| compound | case | functional | remark | initial-state In 1s binding energy relative to the average for indium in the defect-free film [eV] | initial-state ΔBE(In 1s) vs. the same atom without the defect [eV] |
|---|---|---|---|---|---|
| amorphous InGaZnO4 quenched at 3 K/ps | In atom (bonded to 5 O; to 6 O without the defect; 2.42 Å from the defect) at an O vacancy holding one H (charge +1; as H on metal; the missing O was bonded to 2 In and 1 Ga; nearest metals Ga at 1.8 Å, In at 2.0 Å, In at 2.4 Å, Zn at 3.2 Å and Zn at 3.3 Å) | DFT (r2SCAN) | not checked against measurements; a learned potential made the glass; without the cell's charged background, about 0.2 eV higher per unit of positive charge; with the core hole its sign may differ | 0.51 | 0.41 |